Computed values

We ran r2SCAN meta-GGA on Ag₃Na₄RbF₁₂ (Im3̄, #204) and found that its volume is 14.2 Å³/atom.
When PtMn₂Ba₄O₁₀ (Cmce, #64) is calculated with r2SCAN+U, the volume is 14.4 Å³/atom.
We ran r2SCAN meta-GGA on AuRh₆Ti₅ (Immm, #71) and found that its volume is 14.8 Å³/atom.
When BaPuV2O8 (C2/m) is calculated with r2SCAN meta-GGA, the volume is 17.1 Å³/atom.
We ran r2SCAN meta-GGA on Sc₅PSe₄ (I4/m, #87) and found that its volume is 20.2 Å³/atom.
We ran r2SCAN meta-GGA on Cr₄GaAuS₈ (F4̄3m, #216) and found that its volume is 18.2 Å³/atom.
We ran r2SCAN meta-GGA on Zn₃Cu₁₂Mn (P4/mmm, #123) and found that its volume is 12.0 Å³/atom.
We ran r2SCAN meta-GGA on LaCa₅S₆ (C2/m, #12) and found that its volume is 23.5 Å³/atom.
We ran r2SCAN meta-GGA on ZnFe₁₄Si (P4/mmm, #123) and found that its volume is 11.7 Å³/atom.
We ran r2SCAN meta-GGA on Sc₃HoNa₄Se₈ (R3̄m, #166) and found that its volume is 23.6 Å³/atom.
We ran r2SCAN+rVV10 on SrB₂Br₈ (C2/c, #15) and found that its volume is 29.4 Å³/atom.
When Ag₂MgBa₆ (Immm, #71) is calculated with r2SCAN meta-GGA, the volume is 46.1 Å³/atom.
When FeY₂B (R3m, #160) is calculated with r2SCAN+rVV10, the volume is 20.3 Å³/atom.
We ran r2SCAN meta-GGA on Ag12Ga3Sn (P4/mmm) and found that its volume is 17.4 Å³/atom.
When V₃SiC (Cmcm, #63) is calculated with r2SCAN meta-GGA, the volume is 11.4 Å³/atom.
When Zn₅Pd₂Rh (I4/mmm, #139) is calculated with r2SCAN meta-GGA, the volume is 13.8 Å³/atom.